Computed values

W2RuNi [Pmm2] / AM05 / mean carrier speed at the Fermi energy 3.567 10⁵ m/s
MgWRh2 [P4/mmm, no. 123], +4.5% biaxial strain in the (100) plane / r2SCAN+SOC (remark: doubtful) / mean carrier speed at the Fermi energy 4.729 10⁵ m/s / total energy per atom referenced to zero strain 54.88 meV atom⁻¹
Rh (rhodium) [P63/mmc, no. 194] / DFT (LDA) (remark: doubtful) / mean carrier speed at the Fermi energy 4.220 10⁵ m/s
LaTiNi2 [Amm2, no. 38] / GAM / mean carrier speed at the Fermi energy 1.750 10⁵ m/s